Computed values

Formula	Space group	Method	Magnetization M [Bohr magnetons per atom]
Li4PbO4	Cmcm	DFT (PBE)	0.00